Calculated properties

Compound & Space group & Case & Method & Result \\
\hline
CaMn$_{2}$As$_{2}$ & P-3m1 & Te substitutional on As (Te$_\text{As}$), substitution level 1/12 & DFT-PBEsol & density of states within about 0.4 eV of the Fermi level 0.534 states/eV per atom; net spin moment of the cell 0.029 μB; largest spin moment on one atom 3.526 μB \\
NbMo3S2Se6 & P3m1 & neutral Mo interstitial, 36-atom cell & DFT (LDA) & density of states within about 0.4 eV of the Fermi level 0.271 states/eV per atom \\
skutterudite rhodium triphosphide & - & - & hybrid DFT (HSE06) & density of states within about 0.4 eV of the Fermi level 0.099 states/eV per atom \\
NbRh & P4/mmm & Na substituting for Nb, 1 in 16 & hybrid DFT (HSE06) & density of states within about 0.4 eV of the Fermi level 0.708 states/eV per atom \\